Computed values

## SnReS3Se (C2/m, monoclinic)
rev-vdW-DF2 results
electronic density of states near the Fermi level (within about 0.4 eV): 0.306 states/eV per atom

## Ir4Ni (R-3m)
WC results
electronic density of states near the Fermi level (within about 0.4 eV): 1.163 states/eV per atom

## NiIn2Te4 (I-4, tetragonal), neutral Te antisite on the In site (site 1 of 2), 35-atom supercell
HSE results
electronic density of states near the Fermi level (within about 0.4 eV): 0.475 states/eV per atom

## Mg3WRh4 (I4/mmm)
r²SCAN results
electronic density of states near the Fermi level (within about 0.4 eV): 0.365 states/eV per atom

## Hf3V8Mo (Cm, monoclinic), neutral vacant Hf site (next to 3 Hf, 1 Mo and 12 V), 36-atom supercell
HSE results
electronic density of states near the Fermi level (within about 0.4 eV): 0.901 states/eV per atom

## L12 NbRu3 (Pm-3m), Zr substituting for Nb, 25% Zr
r²SCAN results
electronic density of states near the Fermi level (within about 0.4 eV): 1.063 states/eV per atom

## Nb3Cu (P4/nmm, tetragonal), neutral O interstitial defect, 32-atom supercell
HSE results
electronic density of states near the Fermi level (within about 0.4 eV): 0.587 states/eV per atom

## NbMo3 (Fm-3m, cubic), Mn at the Mo position (next to 8 Mo), Mn doping level: 8.33%
GGA-PBEsol results
remark: doubtful
electronic density of states near the Fermi level (within about 0.4 eV): 0.542 states/eV per atom